According to PET-OMAD-S (machine-learned potential), the Sc_{Hf}^0 defect (site 2 of 3) in ScHf3Al12 [P4mm] (32-atom simulation cell, with respect to the elemental phases) has an E_form of -0.17 eV. According to TPSS, TiMo5 [P4/mmm] has a DOS within ~0.4 eV of EF of 0.633 states/eV per atom.